First-principles data

crystal	space group	method	enthalpy of formation [eV/atom]
BaSrCoVO6	F-43m, no. 216	r2SCAN	-2.48